DFT results

PBEsol gives a (100)-oriented tetragonal Ag<sub>3</sub>Cu surface (P4/nmm) (thickness t = 8.5 Å) (remark: doubtful) a mean density of states in a window of roughly ±0.2 eV centred on E<sub>F</sub> of 0.376 states/eV per atom.